Calculated properties

Q: What does rev-vdW-DF2//r²SCAN+rVV10 give for NF<sub>3</sub>/hydroxylated m-HfO<sub>2</sub>(-111), OH density 2.3 nm⁻² terminal and 2.3 nm⁻² bridging (adsorbed without dissociation, 0.76/nm²) (remark: not checked against measurements; at best metastable, as a reacted form is lower in r2SCAN+rVV10)?
A: The electronic adsorption energy ΔE<sub>ads</sub>, exothermic negative is -0.32 eV.

Task: estimate the RPBE//rev-vdW-DF2 result for SiH<sub>3</sub>N(C(CH<sub>3</sub>)(NCH(CH<sub>3</sub>)<sub>2</sub>))(CH(CH<sub>3</sub>)<sub>2</sub>) adsorbed on the (100) surface of CoSi terminated by both Co and Si (remark: the same calculation in rev-vdW-DF2 missed its lab check; some starts fell apart, so it may be short-lived).
Answer: adsorbate binding energy (negative = attractive) -0.24 eV and formation energy relative to CH<sub>4</sub>(g), NH<sub>3</sub>(g), SiH<sub>4</sub>(g) and H<sub>2</sub>(g) 8.07 eV